Calculated properties

At the r²SCAN level, zircon-type ScVO4 (I41/amd) shows an electronic permittivity of 4.66, a lowest optical vibration at Γ of 104 cm⁻¹ and a highest vibration at Γ, with the longitudinal shift of 975 cm⁻¹.
At the r²SCAN level, sillenite-type Bi12GeO20 shows an electronic permittivity of 5.67, a lowest optical vibration at Γ of 45 cm⁻¹ and a highest vibration at Γ, with the longitudinal shift of 709 cm⁻¹.
At the r²SCAN level, dolomite-type SrSn(BO3)2 shows an electronic permittivity of 3.01, a lowest optical vibration at Γ of 120 cm⁻¹ and a highest vibration at Γ, with the longitudinal shift of 1392 cm⁻¹.
At the r²SCAN level, Ge3Sb2O9 (P63/m) shows an electronic permittivity of 3.55.